According to r2SCAN meta-GGA, the complex formed by a vacancy on the O sublattice and Hf-site Ti in monoclinic hafnium oxide (at the O site with 4 Hf neighbors (average distance 2.20 Å), spin moment 1 μB in the -1 charge state and 2 μB in the -2 charge state) (remark: such energies were too low in their lab check) has a vertical optical ionization energy, electron to the conduction band, initial charge state -2 of 0.96 eV.